transition-state theory on r2SCAN+rVV10 (no better than guessing on published processes) gives the initial uptake of bis(ethylcyclopentadienyl)ruthenium after the inhibitor (dimethylamino)trimethylsilane (100 Pa; a full layer wherever it stays) on clean Ru(0001) compared with amorphous InGaZnO4 with an OH density of 6.9 nm⁻² (at 10 Pa precursor) (remark: this method missed its lab check on sticking probabilities; first steps on ideal surfaces, not a film's selectivity; one patch of a glass that a learned potential made; the slab has a lower form; this approach missed its lab check on selectivity; uptake on InGaZnO4 may be too low; uptake on Ru(0001) is rough) a log10 of the Ru(0001)/InGaZnO4 uptake rate ratio at 150 °C of 53.9, a log10 of the Ru(0001)/InGaZnO4 uptake rate ratio at 250 °C of 43.5 and a log10 of the Ru(0001)/InGaZnO4 uptake rate ratio at 350 °C of 36.4.